Computed values

Task: estimate the DD-r2SCAN result for the $\mathrm{Fe_{i}}$ defect in quartz (silicon(IV) oxide) (space group P3$_{2}$21) (net spin moment: 3 μB for charge +1, 4 μB for charge 0, metastable defect configuration for charge 0) (remark: such values missed their lab check).
Answer: E$_{abs}$ for electron photoemission to the conduction band from q = 0 (vertical) 4.85 eV and vertical emission energy for radiative capture of a hole by the defect in charge state 0 5.73 eV

Q: What does r2SCAN on r2SCAN+rVV10 geometries give for a C atom (bonded to 3 H and O; C-O 1.40 Å; one of 2 alike) of intact adsorbed Hf(OMe)4 on Mo(110) with one threefold-site O atom per two top-layer Mo atoms (2×1 periodicity) (coverage 0.89 × 10¹⁴ cm⁻²) (remark: the hole is probably overscreened in this small cell)?
A: The Bader charge on core-ionised C, counting the hole's positive charge is -0.54 e and the screening electrons gained by the adsorbate with the core hole (Bader count, which overstates charge transfer) is 0.31.

Q: What does transition-state theory on optB88-vdW//r2SCAN+rVV10 give for the reaction HfCp(NMe2)3 → C11H22HfN3* + H* (by C-H scission; HfCp(NMe2)3 = (cyclopentadienyl)tris(dimethylamido)hafnium) at a full inhibitor layer of thiophene (bound by thiophene → C4H4S*; 2.7 per nm²) on clean W(110) (10 Pa gas pressure, 1.48 nm² cell) (remark: not checked against measurements; a product has no bond to the surface, and might desorb; assumes that the H is carried off; with estimated vibrations)?
A: The log10 of the net turnover frequency in s⁻¹ at 150 °C, neglecting competing reactions is -6.3, the log10 of the net turnover frequency in s⁻¹ at 250 °C, neglecting competing reactions is -6.5 and the log10 of the net turnover frequency in s⁻¹ at 350 °C, neglecting competing reactions is -6.6.

Task: estimate the rev-vdW-DF2//r2SCAN+rVV10 result for the reaction O-H* + InMe3 → O-InMe2* + CH4 (first ligand exchange) on bixbyite-structure In$_{2}$O$_{3}$(111) surface hydroxylated with 3.4 bridge-bonded OH per nm² (in-plane supercell area 1.78 nm²) (remark: r2SCAN+rVV10 missed its lab check on barriers).
Answer: forward reaction barrier from the adsorbed state 0.59 eV, ΔE$_{TS}$ with reactants at infinite separation as reference -0.59 eV, reverse barrier from an intermediate 1.26 eV and overall reaction barrier, maximum energy rise from any state to a subsequent state, including product desorption 0.65 eV

Q: What does r2SCAN+rVV10 give for layered hexagonal phase of GaN containing zinc at 8.33% and titanium at 8.33% of the cation sites, constrained to stay flat (0 GPa, Ga$_{40}$Zn$_{4}$Ti$_{4}$N$_{48}$ quasirandom supercell, single configuration) (remark: not checked against measurements)?
A: The energy relative to the wurtzite phase is 373.4 meV per formula unit.

Task: estimate the scalar-relativistic Hartree-Fock result for a neutral Be atom interacting with a neutral Mg atom in vacuum (lowest electronic state found, relative to the separated-atom limit) (remark: not checked against measurements).
Answer: pair interaction energy at an interatomic distance of 2 Å 1.624 eV, pair interaction energy at an interatomic distance of 2.2 Å 0.771 eV, pair interaction energy at an interatomic distance of 2.4 Å 0.337 eV and pair interaction energy at an interatomic distance of 2.6 Å 0.147 eV

Q: What does r2SCAN+rVV10 give for ClF$_{3}$ on rutile TiO$_{2}$(110) with a chlorinated surface of 2.6 terminal and 2.6 bridging Cl per nm² (molecular adsorption, coverage 0.87 nm⁻²) (remark: at best metastable, as a reacted form is lower in r2SCAN+rVV10)?
A: The surface distortion energy is 0.53 eV, the deformation energy of the adsorbate is 0.58 eV, the ΔE$_{int}$ of the deformed adsorbate and slab is -2.26 eV, the non-local van der Waals contribution to the adsorption energy is -0.28 eV, the change in vibrational zero-point energy (ZPE) due to adsorption is 0.02 eV and the highest harmonic wavenumber of the adsorbate is 695 cm^-1.

Task: estimate the HSE06 on r2SCAN geometries result for an O atom (bonded to 3 In; 3.66 Å from the defect) at interstitial H (charge -1; as a hydroxyl; nearest metals Ga at 2.2 Å, Zn at 2.2 Å, Ga at 2.5 Å, Zn at 2.6 Å and In at 3.1 Å) in non-crystalline In–Ga–Zn oxide with [In]:[Ga]:[Zn] = 4:2:3 (remark: such values missed their lab check; a learned potential made the glass; metals trap two of the electrons, and in HSE06 such forms are almost never as stable as charge +1; includes a lasting rearrangement of the glass).
Answer: ¹⁷O quadrupolar coupling constant C_Q 5.43 MHz